{"formula": "palladium platinum cadmium sulfide (Pd2PtCd2S8)", "sg": "C2/m, no. 12", "xc": "DFT (r2SCAN)", "E_form [eV per atom]": -0.37}
{"formula": "Pd-Ni compound PdNi5", "sg": "C2/m, no. 12", "case": "FM state", "xc": "DFT (PBEsol)", "E_form [eV per atom]": 0.04}
{"formula": "Mg-Zr-Co compound MgZrCo2", "sg": "Fm-3m, no. 225", "xc": "LAK", "E_form [eV per atom]": 0.03}
{"formula": "Pd-In-Bi compound PdIn3Bi3", "sg": "I4mm, no. 107", "xc": "vdW-DF2", "remark": "doubtful: it includes the strain energy of another functional's geometry", "E_form [eV per atom]": 0.18}
{"formula": "MgPb3Sn2Te6", "sg": "P3m1", "xc": "hybrid DFT (HSE06)", "E_form [eV per atom]": -0.47}
{"formula": "MgCdZnHgTe4", "sg": "Pmm2, no. 25", "xc": "DFT (r2SCAN)", "E_form [eV per atom]": -0.59}
{"formula": "cadmium lead phosphide (CdPbP2)", "sg": "P-4m2, no. 115", "xc": "hybrid DFT (HSE06)", "remark": "doubtful: it includes the strain energy of another functional's geometry", "E_form [eV per atom]": 0.07}
{"formula": "beryllium silicon nitride", "sg": "P3m1, no. 156", "xc": "DFT (r2SCAN)", "E_form [eV per atom]": -1.26}
{"formula": "hafnium nickel carbide (HfNiC2)", "sg": "P4/nmm, no. 129", "xc": "DFT (r2SCAN)", "E_form [eV per atom]": -0.36}
{"formula": "Ge4SeTe3", "sg": "Pm, no. 6", "xc": "PET-MAD-S 1.6 (machine-learned potential)", "E_form [eV per atom]": -0.06}
{"formula": "titanium vanadium carbide (Ti3V3C4)", "sg": "P3m1, no. 156", "xc": "DFT (LDA)", "remark": "doubtful: it includes the strain energy of another functional's geometry", "E_form [eV per atom]": -0.55}
{"formula": "MnRhCu6", "sg": "Fmmm", "xc": "MACE-MPA-0 (machine-learned potential)", "E_form [eV per atom]": 0.00}
{"formula": "lutetium silicide (Lu3Si7)", "sg": "Cmmm, no. 65", "xc": "MACE-MPA-0 (machine-learned potential)", "E_form [eV per atom]": -0.40}
{"formula": "potassium nickel palladium sulfide (K4NiPdS4)", "sg": "C2/m, no. 12", "xc": "hybrid DFT (HSE06)", "E_form [eV per atom]": -1.03}
{"formula": "hafnium indium telluride (HfInTe2)", "sg": "R-3m, no. 166", "xc": "mBEEF", "E_form [eV per atom]": -0.54}
{"formula": "Ge5C3", "sg": "P-4m2, no. 115", "xc": "optB88-vdW", "remark": "doubtful: it includes the strain energy of another functional's geometry", "E_form [eV per atom]": 1.07}